LDA gives a (010)-oriented surface of ordered PtGe0.5Si0.5 [P21/m] (t_film = 7.3 Å) (remark: doubtful: it includes the strain energy of another functional's geometry) an E_surf of 1.61 J/m².
GGA-PBEsol predicts that the (001) surface of PdSeS [P21/c] (5.8 Å film) has an E_surf of 0.43 J/m².
GGA-PBEsol predicts that the (001) surface of Ni3Al4 [C2/m] (4.5 Å film) has an E_surf of 1.64 J/m².
PBE+D3(BJ) gives a (11-20)-oriented surface of ordered Mg0.25Zn0.75O [P3m1] (t_film = 4.9 Å) (remark: doubtful: it includes the strain energy of another functional's geometry) an E_surf of 1.58 J/m².
PET-OMat-S (machine-learned potential) gives a (110)-oriented surface of CdTe (t_film = 13.8 Å) an E_surf of 0.19 J/m².
GGA-PBEsol predicts that the (100) surface of TiWO4 [I-4m2] (7.8 Å film) has an E_surf of 1.01 J/m².
LDA (VWN) gives the (001) surface of Ti2NbN3 [I4/mmm] (19.2 Å film) (remark: doubtful: it includes the strain energy of another functional's geometry) an E_surf of 1.86 J/m².
LDA predicts that the (100) surface of Mg3Zn2O5 [C2/m] (4.3 Å film) (remark: doubtful: it includes the strain energy of another functional's geometry) has an E_surf of 3.09 J/m².
RPBE gives a (001)-oriented surface of B20 MnSi [P213] (t_film = 4.5 Å) (remark: doubtful: it includes the strain energy of another functional's geometry) an E_surf of 1.85 J/m².
MEAM (force field) predicts that the (111) surface of L12 Fe3Pt [Pm-3m] (4.2 Å film) has an E_surf of 2.31 J/m².
GGA-PBEsol gives a (100)-oriented surface of ordered Mg0.2Hg0.8Te [I-4m2] (t_film = 4.6 Å) an E_surf of 0.18 J/m².
LDA predicts that a (111)-oriented surface of Mg3Lu [Pm-3m] (t_film = 13.0 Å) has an E_surf of 0.98 J/m².
GGA-PBEsol predicts that a (100)-oriented surface of LiSbF2Br2 [Pmn21] (t_film = 3.9 Å) has an E_surf of 0.08 J/m².
GGA-PBE predicts that a (11-20)-oriented surface of alpha-LiAlO2 (t_film = 5.7 Å) has an E_surf of 1.85 J/m².
MEAM (force field) predicts that the (11-20) surface of Ag [R-3m] (5.7 Å film) has an E_surf of 0.95 J/m². Experiment gives Ag (Fm-3m) a mean surface energy of 1.14 J/m² (crystal-vapour).
GGA-PBEsol predicts that a (100)-oriented surface of CrMnB8 [C2/m] (t_film = 8.1 Å) (remark: doubtful: it includes the strain energy of another functional's geometry) has an E_surf of 4.18 J/m².